compound  space group  method  volume per atom [A^3/atom]
Ge2CSn3Si2  Cm  PET-MAD-S 1.6 (machine-learned potential)  22.6